DFT results

[DFT-PBEsol] alpha-Ti (11-20) surface, 8.8 Å thick layer (remark: doubtful): D(E) averaged from about 0.2 eV below to about 0.2 eV above EF = 1.093 states/eV per atom
[DFT-PBEsol] TaZrC2 in #166: D(E) averaged from about 0.2 eV below to about 0.2 eV above EF = 0.286 states/eV per atom, mean Fermi speed = 7.217 10⁵ m/s
[DFT (r2SCAN)] PdSi (001) surface in #198, 9.8 Å thick layer: D(E) averaged from about 0.2 eV below to about 0.2 eV above EF = 0.361 states/eV per atom
[WC] Pd, thin film exposing the (10-10) face, ~9 Å thick, outermost Pd replaced by Cu: D(E) averaged from about 0.2 eV below to about 0.2 eV above EF = 0.776 states/eV per atom
[DFT (r2SCAN)] Al5Mg in #12: D(E) averaged from about 0.2 eV below to about 0.2 eV above EF = 0.343 states/eV per atom
[DFT-PBEsol] AlWAs (110) surface in #107, 9.3 Å thick layer: D(E) averaged from about 0.2 eV below to about 0.2 eV above EF = 0.617 states/eV per atom
[AM05] SnMg2 in #189: D(E) averaged from about 0.2 eV below to about 0.2 eV above EF = 0.425 states/eV per atom
[DFT-PBEsol] Ni3Co2Fe (110) surface in #99, 3.5 Å thick layer: D(E) averaged from about 0.2 eV below to about 0.2 eV above EF = 1.376 states/eV per atom, near-EF spin polarization = -72.69 %, largest atomic spin magnetic moment = 2.898 Bohr magnetons
[DFT (LDA)] Zr3Si2, thin film exposing the (100) face, ~11 Å thick, outermost Si replaced by C: D(E) averaged from about 0.2 eV below to about 0.2 eV above EF = 0.731 states/eV per atom
[r2SCAN+rVV10] K in Im-3m: D(E) averaged from about 0.2 eV below to about 0.2 eV above EF = 0.701 states/eV per atom, mean Fermi speed = 8.993 10⁵ m/s
[DFT-PBEsol] Cu2RhZr3 in #65: D(E) averaged from about 0.2 eV below to about 0.2 eV above EF = 0.879 states/eV per atom
[PBE+D3] CaCO (100) surface in #107, 3.6 Å thick layer: D(E) averaged from about 0.2 eV below to about 0.2 eV above EF = 0.316 states/eV per atom